Simulation summary

antifluorite dimagnesium silicide | r²SCAN | calculated band gap 0.4 eV [measured: band gap 0.77 eV (antifluorite, 0 K)]
CuIn4P4Se (R3m, no. 160) | r²SCAN | energy of formation -0.3 eV per atom
In2PAs (P3m1) | PBEsol (remark: without LO-TO splitting) | top optical phonon 320 cm⁻¹
Nb3W5 (Cmmm, no. 65) | PET-OMat-S (machine-learned potential) | energy of formation 0.0 eV per atom